First-principles data

Rh3PbH (Pm-3m); DFT (r2SCAN); formation energy per atom -0.1 eV atom⁻¹